formula; symmetry; functional; density of states within about 0.4 eV of the Fermi energy [states/eV per atom]
beta-tin Si; I41/amd; LAK; 0.350